## BeMnAlBO$_{6}$ in P2$_{1}$/c, no. 14
HSE06 results
largest atomic moment: 2.51 μB
magnetisation: 0.00 T
lead of parallel spins over the best other order: -2 meV per magnetic atom

## NiTi$_{2}$V$_{2}$N$_{3}$ in P$\bar{3}$m1, no. 164
r²SCAN results
remark: the magnetic order is undecided
largest atomic moment: 0.39 μB
magnetisation: 0.18 T
size of the spin polarisation at Fermi level: 21 %
lead of parallel spins over the best other order: 1 meV per magnetic atom

## Sr2CrRuO6 in P4/mcc
r2SCAN+U results
largest atomic moment: 2.25 μB
magnetisation: 0.00 T
lead of parallel spins over the best other order: -213 meV per magnetic atom

## MnFe2IrO6 in R3
r2SCAN+U results
largest atomic moment: 3.88 μB
lead of parallel spins over the best other order: -134 meV per magnetic atom

## MgMnNi2 in Fm-3m
r²SCAN results
largest atomic moment: 3.70 μB
magnetisation: 1.13 T
size of the spin polarisation at Fermi level: 67 %
lead of parallel spins over the best other order: 94 meV per magnetic atom

## SrFeVO$_{5}$ in C2/c, no. 15
r2SCAN+U results
largest atomic moment: 3.80 μB
magnetisation: 0.00 T
lead of parallel spins over the best other order: -164.5 meV per magnetic atom

## Sr$_{2}$CrTiO$_{6}$ in Cmmm, no. 65
r2SCAN+U results
largest atomic moment: 1.65 μB
magnetisation: 0.00 T
lead of parallel spins over the best other order: -2 meV per magnetic atom

## LuMoO3 in P6322
r²SCAN results
largest atomic moment: 1.36 μB
magnetisation: 0.00 T
lead of parallel spins over the best other order: -73 meV per magnetic atom

## Cu$_{3}$O$_{2}$ in Cmmm, no. 65
r²SCAN results
largest atomic moment: 0.58 μB
magnetisation: 0.00 T
lead of parallel spins over the best other order: -32.9 meV per magnetic atom

## Ni$_{2}$In$_{2}$O$_{5}$ in P$\bar{1}$, no. 2
r2SCAN+U results
remark: the magnetic order is undecided
largest atomic moment: 1.71 μB
magnetisation: 0.11 T
lead of parallel spins over the best other order: -27 meV per magnetic atom

## YCo$_{3}$Ti$_{2}$N$_{4}$ in R$\bar{3}$m, no. 166
r²SCAN results
largest atomic moment: 1.48 μB
magnetisation: 0.00 T
size of the spin polarisation at Fermi level: 0.00 %
lead of parallel spins over the best other order: -29 meV per magnetic atom

## Pt$_{3}$AgO in P2/m, no. 10
r²SCAN results
remark: the magnetic order is undecided
largest atomic moment: 0.41 μB
magnetisation: 0.11 T
size of the spin polarisation at Fermi level: 9 %
lead of parallel spins over the best other order: 0.0 meV per magnetic atom

## Fe$_{3}$CoB$_{3}$ in Pnma, no. 62
r²SCAN results
remark: the magnetic order is undecided
largest atomic moment: 2.41 μB
magnetisation: 1.38 T
size of the spin polarisation at Fermi level: 32 %
lead of parallel spins over the best other order: 1 meV per magnetic atom

## LaCoN in P42/mmc
r²SCAN results
largest atomic moment: 1.41 μB
magnetisation: 0.00 T
size of the spin polarisation at Fermi level: 0.00 %
lead of parallel spins over the best other order: -8 meV per magnetic atom

## BiCoMn$_{2}$O$_{6}$ in Pca2$_{1}$, no. 29
r2SCAN+U+rVV10 results
largest atomic moment: 3.33 μB
magnetisation: 0.43 T
lead of parallel spins over the best other order: -19 meV per magnetic atom

## Mn$_{3}$TiTe$_{4}$ in P$\bar{4}$3m, no. 215
r²SCAN results
remark: the magnetic order is undecided
largest atomic moment: 4.38 μB
magnetisation: 0.14 T
lead of parallel spins over the best other order: -45 meV per magnetic atom

## Ti$_{2}$VTeSe$_{4}$ in P$\bar{1}$, no. 2
r2SCAN+rVV10 results
remark: the magnetic order is undecided
largest atomic moment: 2.11 μB
magnetisation: 0.00 T
size of the spin polarisation at Fermi level: 0.00 %
lead of parallel spins over the best other order: -10 meV per magnetic atom

## GeRuSiO$_{6}$ in P$\bar{3}$1m, no. 162
r²SCAN results
remark: the magnetic order is undecided
largest atomic moment: 0.70 μB
magnetisation: 0.00 T

## AgMnSbO4F2 in P-1
r2SCAN+U+rVV10 results
largest atomic moment: 2.55 μB
magnetisation: 0.00 T
lead of parallel spins over the best other order: -1 meV per magnetic atom

## Fe$_{3}$Se$_{2}$S in Pmmn, no. 59
r²SCAN results
largest atomic moment: 3.01 μB
magnetisation: 0.00 T
lead of parallel spins over the best other order: -344.3 meV per magnetic atom

## MnThN3 in Pm-3m
PBEsol results
largest atomic moment: 1.43 μB
magnetisation: 0.00 T
size of the spin polarisation at Fermi level: 0.00 %
lead of parallel spins over the best other order: -103 meV per magnetic atom

## Cr$_{3}$Ti$_{5}$O$_{16}$ in Cm, no. 8
r2SCAN+U results
largest atomic moment: 1.82 μB
magnetisation: 0.29 T
lead of parallel spins over the best other order: 7 meV per magnetic atom

## Co$_{3}$Ni$_{3}$C in P31m, no. 157
PBEsol results
largest atomic moment: 1.18 μB
magnetisation: 0.73 T
size of the spin polarisation at Fermi level: 61 %
lead of parallel spins over the best other order: 21 meV per magnetic atom

## BaLaCuF$_{7}$ in P1, no. 1
r²SCAN results
remark: the magnetic order is undecided
largest atomic moment: 0.78 μB
magnetisation: 0.00 T
lead of parallel spins over the best other order: -0.3 meV per magnetic atom